According to DFT-HSE06, Mo2SSe2Te (space group P3m1, no. 156) (+3% biaxial strain in the (0001) plane, other dimensions held) has a calculated smallest direct gap of 0.704 eV.

According to MACE-MPA-0 (machine-learned potential), Ca3Sc2O7 (space group I4/mmm) has an energy of formation of -2.87 eV per atom.